Simulation summary

HISS predicts that an O dangling bond backed by one Al near the amorphous Al2O3/monolayer WSe2 interface (1.2 Å deep in a-Al2O3, measured from interface 2) (remark: one site in one model; shallow levels aren't counted; the defect moves or rebonds away from this site) has a thermodynamically stable charge state over the entire 1L-WSe2 band gap of -1 e.
r2SCAN+rVV10 gives an O dangling bond (backed by two Hf) with F in place of the O near the interface of amorphous HfO2 on monolayer WSe2 (1.1 Å deep in a-HfO2, measured from interface 1) (remark: one site in one model; shallow levels aren't counted) a thermodynamically stable charge state over the entire 1L-WSe2 band gap of 0.00 e.